DFT results

α-AlF3(01-12) at its sixfold-coordinated site, reaction Al* + 3 F* + 2 SiCl4(g) → Al vacancy + AlFCl2(g) + 2 SiFCl3(g) at a top Al atom (originally bonded to 6 F), 1.92 nm² supercell | rev-vdW-DF2//r2SCAN+rVV10 (remark: r2SCAN+rVV10 missed its lab check on which materials etch) | overall reaction energy, normalised to the number of atoms removed: 4.33 eV
HfO2(-111) (monoclinic, fluorinated surface, 18.3 F/nm²), reaction Hf* + 4 F* + 3 Hdmae(g) → Hf vacancy + HfF(dmae)3(g) + 3 HF(g) (dmae = 2-dimethylaminoethoxide) at a top Hf atom (originally bonded to 6 F; already out on the surface, 6.3 Å from its lattice site), reconstructed surface, 1.31 nm² cell | rev-vdW-DF2//r2SCAN+rVV10 (remark: r2SCAN+rVV10 missed its lab check on which materials etch; the surface has many rebuilt forms, and lower ones may exist; the surface is metastable, as it has a lower form) | overall reaction energy, normalised to the number of atoms removed: 2.09 eV
β-ZrF4(100) with one extra ZrF4 unit, reaction Zr* + 4 F* + 2 Hacnac(g) → ZrF2(acnac)2(g) + 2 HF(g) (acnac = 4-iminopent-2-en-2-olate) at the added Zr atom (originally bonded to 6 F), 1.54 nm² supercell | r2SCAN+rVV10 (remark: this method missed its lab check on which materials etch) | overall reaction energy, normalised to the number of atoms removed: 1.96 eV
bulk solid AgCl (Fm-3m), etch reaction AgCl(s) + Hhfac(g) → Ag(hfac)(g) + HCl(g) | HSE06-D3(BJ)//r2SCAN+rVV10 (remark: only r2SCAN+rVV10 has a lab check's verdict) | overall reaction energy, normalised to the number of atoms removed: 2.82 eV
GaF3 (01-12) with one GaF3 unit added, reaction Ga* + 3 F* + 2 HI(g) → GaFI2(g) + 2 HF(g) at the added Ga atom (originally bonded to 6 F), 2.01 nm² supercell | HSE06-D3(BJ)//r2SCAN+rVV10 (remark: r2SCAN+rVV10 missed its lab check on which materials etch) | overall reaction energy, normalised to the number of atoms removed: 1.10 eV
InF3(01-12), reaction In* + 3 F* + CH3SH(g) → In vacancy + InF2(SCH3)(g) + HF(g) at a top In atom (originally bonded to 6 F), 1.17 nm² supercell | r2SCAN+rVV10 (remark: this method missed its lab check on which materials etch) | overall reaction energy, normalised to the number of atoms removed: 4.57 eV
bulk SrF2 (Fm-3m), etch reaction SrF2(s) + 2 NH3(g) → SrF2(NH3)2(g) | r2SCAN+rVV10 | overall reaction energy, normalised to the number of atoms removed: 2.95 eV
bulk solid SnF4 (I4/mmm), etch reaction SnF4(s) + 3 HCOOH(g) → SnF(HCOO)3(g) + 3 HF(g) | ωB97M-V//r2SCAN+rVV10 (remark: only r2SCAN+rVV10 has a lab check's verdict) | overall reaction energy, normalised to the number of atoms removed: 1.47 eV
bare CoO(100), reaction Co* + 2 HCl(g) + PMe3(g) → Co vacancy holding 2 H + CoCl2(PMe3)(g) at a top Co atom (originally bonded to 5 O), 1.42 nm² cell | rev-vdW-DF2//r2SCAN+rVV10 (remark: not checked against measurements; a structure isn't fully relaxed; another spin state is close in energy; its electronic state is in doubt) | overall reaction energy, normalised to the number of atoms removed: -2.01 eV
CuCl(110), reaction Cu* + Cl* + NMe3(g) → Cu vacancy + CuCl(NMe3)(g) at a top Cu atom (originally bonded to 3 Cl), 1.60 nm² supercell | RPBE//r2SCAN+rVV10 (remark: not checked against measurements; the whole slab distorted, so it may not be the real surface) | overall reaction energy, normalised to the number of atoms removed: 0.03 eV
bulk solid MnCl2 (R-3m), etch reaction MnCl2(s) + 2 CNCH3(g) → MnCl2(CNCH3)2(g) | RPBE//r2SCAN+rVV10 (remark: only r2SCAN+rVV10 has a lab check's verdict) | overall reaction energy, normalised to the number of atoms removed: -0.53 eV
HfF4 (100) with one HfF4 unit added, reaction Hf* + 4 F* + 2 Ga(NMe2)3(g) → HfF2(NMe2)2(g) + 2 GaF(NMe2)2(g) at the added Hf atom (originally bonded to 6 F), 1.52 nm² supercell | r2SCAN+rVV10 (remark: this method missed its lab check on which materials etch) | overall reaction energy, normalised to the number of atoms removed: 2.90 eV